## gas-phase ligand exchange Cu(hfac)(cod) + AlH3 → CuH(cod) + AlH2(hfac), cod: 1,5-cyclooctadiene, hfac: hexafluoroacetylacetonate
PBE0-D3(BJ)//ωB97X-D3(BJ) results
remark: not checked against measurements
transition-state enthalpy at 298 K (relative to the separated reactants, singlet path, step 2 of 2): -126.7 kJ/mol

## amorphous Ga-Zn-O with Ga:Zn = 2:1, O atom (bonded to 1 Ga and 3 Zn; 3.09 Å from the defect) at an O vacancy with one H 2.2 Å away (charge -1; as H on metal; the missing O was bonded to 2 Ga and 1 Zn; the metals nearest to the vacant site are Ga at 1.2 Å, Zn at 1.9 Å, Ga at 2.4 Å, Ga at 2.7 Å and Zn at 3.1 Å)
DFT (r2SCAN) results
remark: not checked against measurements; a learned potential made the glass; metals trap two of the electrons; without the cell's charged background, about 0.2 eV higher per unit of positive charge; with the core hole its sign may differ
initial-state O 1s binding-energy shift (relative to its element's mean in the defect-free film): 0.20 eV
initial-state O 1s binding-energy shift (relative to the same atom without the defect): -0.19 eV

## HfSiO4 (I41/amd), F on O's site, net spin 1 μB at charge 0 and 0 μB at charge -1
DFT (r2SCAN) results
remark: one charge is never the lowest (negative U); this method missed its lab check
transition level above valence band (0/-1): 3.99 eV
transition level below conduction band (0/-1): 2.01 eV

## SiO₂/Si(001) stack compressed biaxially by 1.5%, O vacancy (charge 0; 2.7 Å into the amorphous SiO2 from the interface; nearest its centre are Si at 1.2 Å, Si at 1.5 Å and O at 2.2 Å) in a stack
PBEsol on HSE06 geometries results
remark: atoms' shifts narrowly missed their lab check; one small model of the interface
initial-state Si 2p binding-energy shift caused by the defect (one atom 1.2 Å from the defect's centre): -0.12 eV
initial-state Si 2p binding-energy shift caused by the defect (one atom 1.5 Å from the defect's centre): -0.17 eV
initial-state O 1s binding-energy shift caused by the defect (one atom 2.2 Å from the defect's centre): 0.07 eV
initial-state O 1s binding-energy shift caused by the defect (one atom 2.4 Å from the defect's centre, the lower in value of 2 sorts there): 0.03 eV
initial-state O 1s binding-energy shift caused by the defect (one atom 2.4 Å from the defect's centre, the higher in value of 2 sorts there): 0.10 eV
initial-state O 1s binding-energy shift caused by the defect (one atom 2.5 Å from the defect's centre, the lower in value of 2 sorts there): -0.05 eV

## hexagonal Os (P6₃/mmc), indium diffusion by exchange with a vacancy, substituting for Os, as a complex with a vacant Os site
RPBE on r2SCAN geometries results
remark: the same calculation in r2SCAN missed its lab check on differences between solutes
activation energy of diffusion with equilibrium vacancies: 5.42 eV
activation energy of diffusion at a fixed vacancy concentration: 2.34 eV

## amorphous In-Ga-Zn oxide (In:Ga:Zn = 10:1:1), In atom (neighbours O at 2.10, 2.15, 2.19, 2.29, 2.31 and 2.37 Å; nearest metal In at 3.32 Å), defect-free, quenched sample 6
r2SCAN ΔSCF results
remark: not checked against measurements; a learned potential made the glass
core-level In 3d binding-energy shift (relative to its element's mean in the defect-free film): 0.14 eV

## fluorinated (110) surface of rutile SnO₂ bearing 9.3 F atoms per nm², reaction Sn(SCH3)3* + F* + CH3SH(g) → Sn(SCH3)4* + HF(g) at a top Sn atom (originally bonded to 5 O and 1 F), 1.29 nm² surface cell
rev-vdW-DF2//r2SCAN+rVV10 results
remark: not checked against measurements; a state may be metastable; sensitive to the slab's thickness
reaction energy of the ligand's uptake: 1.00 eV

## Si–Si bond cleavage by water in the Si cluster model Si(SiH₃)F₂-SiH₃ in the aqueous phase, associative reaction in pure water with 6 more waters included explicitly, alternative to the lowest route found
LC-ωPBE-D3(BJ)/SMD//B3LYP-D4 results
remark: this method missed its lab check
Gibbs energy barrier at 25 °C (largest rise from the reactants or any minimum reached first): 85.8 kJ/mol

## a-SiO₂ with 4.1 surface OH sites per nm², band of the Si-O stretch of O bonded to Hf and Si (the lower in wavenumber of 2 such; one mode per cell) at the reacting site after the step (O)2Hf(NEtMe)2* + H2O → (O)2Hf(NEtMe)(OH)* + HNEtMe (earlier: Hf(NEtMe)4 binds at O-H and loses NEtMe as HNEtMe, then the grafted group loses NEtMe as HNEtMe to another O-H), cell area 1.5 nm²
r2SCAN+rVV10 results
remark: not checked against measurements; one small patch, and a learned potential made the glass; the product may have lower forms
infrared intensity (per cell, field normal to the surface): 12 km/mol

## anatase (TiO₂), zinc on the titanium site (Zn_Ti), overall spin moment 1 μB when the defect charge is -1, 0 μB when it is -2
DFT (r2SCAN) results
remark: one charge is never the lowest (negative U); such values missed their lab check
effective phonon energy (charge -1, along the -1/-2 configuration coordinate): 35 meV
relaxation energy (charge -2, from the geometry of charge -1): 1.26 eV
Huang Rhys factor (charge -2, from the geometry of charge -1): 26
effective phonon energy (charge -2, along the -1/-2 configuration coordinate): 43 meV
emission width at 0 K (electron capture at charge -1): 0.60 eV

## amorphous In-Ga-O with In:Ga = 1:5, O atom (bonded to 1 In and 2 Ga; 2.86 Å from the defect) at an O vacancy holding one H (charge +1; as H on metal; the missing O was bonded to 1 In and 2 Ga; nearest metals Ga at 1.9 Å, Ga at 2.1 Å, In at 2.2 Å, Ga at 3.6 Å and Ga at 3.6 Å)
HSE06 on r2SCAN geometries results
remark: such values missed their lab check; a learned potential made the glass
quadrupole coupling C_Q of ¹⁷O: 4.82 MHz

## cubic Ni (Fm-3m), freestanding nanowire (growth direction [100], diameter 0.73 nm), longitudinal transport at 300 K, 14 atoms per period
RPBE on rescaled PBEsol geometries results
remark: not checked against measurements; a lower magnetic state may have been missed
ballistic conductance: 7.03 G₀
ballistic conductance per cross-sectional area: 1.23 ×10¹⁵ S/m²
ratio to the bulk's ballistic conductance per area: 0.699
ratio to the bulk's conductivity (at the same constant relaxation time): 0.735
share of the ballistic conductance in the majority spin channel: 40 %

## surface reaction Al(CH₃)₃F(ads) + WOF₃(ads) → Al(CH₃)₂F(ads) + WO(CH₃)F₃(ads) on W(110)
harmonic transition-state theory on r2SCAN+rVV10//rev-vdW-DF2 results
remark: the same calculation in rev-vdW-DF2 missed its lab check on barriers; a pose with a barely broken bond is lower; a lower path, on which other bonds change too, may exist; further bonds break past the saddle
log10 of the forward rate constant in s⁻¹ (200 °C, per site at unit coverages): -4.3
log10 of the forward rate constant in s⁻¹ (300 °C, per site at unit coverages): -1.3
log10 of the forward rate constant in s⁻¹ (400 °C, per site at unit coverages): 0.9

## zinc blende AlN doped with 8.33% Y on the cation sites, σ = 0, single SQS configuration, Al₄₄Y₄N₄₈
DFT-PBEsol results
remark: not checked against measurements
energy relative to the wurtzite phase: 33.1 meV per formula unit

## reaction CHOH* → CH* + OH* on Al/Cu-terminated θ-CuAl₂(101)
harmonic transition-state theory on RPBE//rev-vdW-DF2 results
log10 of the forward rate constant in s⁻¹ (200 °C): 10.7
log10 of the forward rate constant in s⁻¹ (300 °C): 11.2
log10 of the forward rate constant in s⁻¹ (400 °C): 11.6
log10 of the backward rate constant in s⁻¹ (300 °C, per site at unit coverages): -1.3

## amorphous indium gallium zinc oxide with an atomic ratio of In:Ga:Zn = 1:3:2, O atom (bonded to 2 In and 2 Zn; 2.92 Å from the defect) at an O vacancy (charge +2; the missing O was bonded to 1 In, 2 Ga and 1 Zn; nearest metals In at 2.1 Å, Zn at 2.3 Å, Ga at 2.4 Å, Ga at 2.4 Å and In at 2.8 Å)
LAK on r2SCAN geometries results
remark: such values missed their lab check; a learned potential made the glass
quadrupole coupling C_Q of ¹⁷O: -1.52 MHz

## otherwise H-covered Si(110), reaction Ge2H5* + H* → GeH2* + GeH4(g) (elimination from an adsorbed fragment; the group's GeH3 leaves with the other site's H, and its Ge atom bonds to that site) at two bonded surface atoms (Ge-Ge2H5 and Ge-H), 1.25 nm² cell
transition-state theory on HSE06-D3(BJ)//r2SCAN+rVV10 results
remark: not checked against measurements; the saddle may be that of another motion; this method's largest rise lies between other states
log10 of the rate constant of crossing the barrier in s⁻¹ (400 °C): -2.1
log10 of the rate constant of crossing the barrier in s⁻¹ (600 °C): 1.8
log10 of the rate constant of crossing the barrier in s⁻¹ (800 °C): 4.2
log10 of the rate constant of crossing the barrier in s⁻¹ (1000 °C): 5.8

## Nb₂O₅ in the amorphous state, reaction Nb-O + H2 → Nb-H + H-O of one molecule with one Nb-O bond, single typical site: bond length 2 Å, Nb under attack with 6 O neighbors, departing O with 2 Nb neighbors and a bond angle of 163°
transition-state theory on r2SCAN+rVV10 results
remark: not checked against measurements; a learned potential made the glass; may be several orders of magnitude too high; the search is unsure in glasses with a metal; reducing the cations instead may be far more favourable; rough, as the saddle's unstable mode wasn't resolved; the attacked bond doesn't fully break; a higher saddle may lie on the way; no tunnelling or back reaction
log10 of the rate constant in s⁻¹ (once the molecule is beside the bond, 25 °C): -9.6
log10 of the rate per bond in s⁻¹ (in equilibrium with the gas at 1 bar, 25 °C): -24.6

## GaN, silicon on the gallium site adjacent to a gallium vacancy (Si_Ga–V_Ga), charge -2, C1 symmetry, local vibrational mode: the highest of 6 found about its light atoms, mainly a stretch of N-Si
DFT (r2SCAN) results
remark: the defect has a further local mode, which wasn't calculated
harmonic wavenumber: 946 cm-1
harmonic wavenumber (³⁰Si in place of ²⁸Si at the defect's Si): 938 cm-1
harmonic wavenumber (¹⁵N in place of ¹⁴N at an N 1.69 Å from the defect's Si): 923 cm-1

## clean wurtzite ZnO(10-10), surface O atom (bonded to 3 Zn, and to Ti of the adsorbate; 1.1 Å below the adsorbate-free surface's top heavy atom; one of 3 alike) beside the adsorbed product of the step TiCl3* → TiCl2* + Cl* (earlier: TiCl4 dissociates at its bond to Cl), 0.75 nm⁻² coverage
PBEsol ΔSCF on r2SCAN+rVV10 geometries results
remark: its lab check passed, but had no case like this; the product may have lower forms
core-level O 1s binding energy (from the vacuum level of the adsorbate-free surface, calibrated to one measured line): 535.77 eV
core-level O 1s binding-energy shift (relative to the substrate's own line): 0.16 eV

## structurally distorted (100)-oriented cubic TaN with a bare surface, intact adsorbed SiH2(NEt2)2, 0.65 nm⁻² coverage
r2SCAN on r2SCAN+rVV10 geometries results
remark: the thin slab distorts; the surface is metastable, as it has a lower form
work function with the adsorbate: 2.50 eV

## Ru2Al3 (I4/mmm), F at a vacancy of Ru near Ru on Al's site, replacing one 2a Al atom
RPBE + defect scattering theory results
remark: not checked against measurements
residual resistivity in the dilute limit (averaged over directions): 87.1 μΩ cm per at.%

## cubic RuSi (Pm-3m), molybdenum diffusion by exchange with a vacancy, Ru-substitutional, in a pair with V_Ru, rich limits at Δμi = 0 or zero vacancy formation energy, whichever is reached first, without other compounds
PBEsol on r2SCAN geometries results
remark: the same calculation in r2SCAN missed its lab check; may not be converged with the cell's size; an upper bound; diffusion in real samples may be far faster
activation energy of diffusion with equilibrium vacancies (Ru-rich): 5.23 eV
activation energy of diffusion with equilibrium vacancies (Si-rich): 4.31 eV

## gas-phase dissociative electron attachment e⁻ + W(C2Me2)(CO)5 → W(C2Me2)(CO)4⁻ + CO, C2Me2: 2-butyne
r2SCAN-D4//ωB97X-D3(BJ) results
remark: not checked against measurements
thermochemical threshold energy at 0 K: -0.17 eV